Sc2AsPO8 (I-4m2) was studied in PBE0, where its computed Eg equals 7.05 eV.

The (010) surface plane of Pb3Se2Te (P2_1/m) (t_film = 4.4 Å) was studied in HSE06@PBE, where its electron affinity (EA) equals 3.24 eV.

A free-standing 2D crystal of AsSbBrCl2I3 was studied in PBE (remark: doubtful), where its ionization potential equals 6.84 eV.

Mg4ZnO5 (Immm) was studied in MACE-MPA-0 (machine-learned potential), where its min. optical phonon freq. at Γ (imag. as negative) equals 124.1 cm⁻¹.

Within PBE, a free-standing 2D crystal of SnMoS4 (Pmmn) (1-layer) is found to have a density of states within about 0.2 eV of the Fermi energy of 0.361 states/eV per atom.

The (110) surface plane of zinc-blende CdSe (F-43m) (t_film = 8.8 Å) was studied in PET-OMat-S+D3(BJ) (machine-learned potential), where its surface energy σ equals 0.44 J/m^2.

Within r2SCAN, Y2Sc3N5 (C2/m) is found to have a hole effective mass (harmonic mean over directions) of 0.366 m0.

The (110) surface plane of RhCoAl2 (P4/mmm) (t_film = 6.2 Å) was studied in WC, where its magnetic moment per atom equals 0.09 μB per atom.